Calculated properties

1. Cu(100) (clean surface), ordered monolayer of the phosphonic acid C4H11O3P (R-PO(OH)2 → RPO3* + H2, R = butyl), 3.94 molecules per nm², 1 per cell: optB88-vdW on rev-vdW-DF2 geometries (remark: this kind of calculation missed its lab check; such changes were mostly too negative; noisy by about 0.05 eV) work function change upon coating -0.04 eV
2. Mo(110) (clean surface), ordered monolayer of the phosphonic acid C11H25O4P (R-PO(OH)2 → RPO3H* + ½ H2, R = 11-hydroxyundecyl), 4.09 molecules per nm², 2 per cell: BEEF-vdW on rev-vdW-DF2 geometries (remark: this kind of calculation missed its lab check; such changes were mostly too negative) work function change upon coating -1.78 eV